Calculated properties

PBEsol run on trigonal Y₄Ag₄TeSe₇ (#156) (remark: doubtful: the cell and its end members may not have kept one structure) finished: energy relative to the composition-weighted average of YAgSe₂ and YAgTe₂ in their P-3m1 forms = 6.489 meV atom⁻¹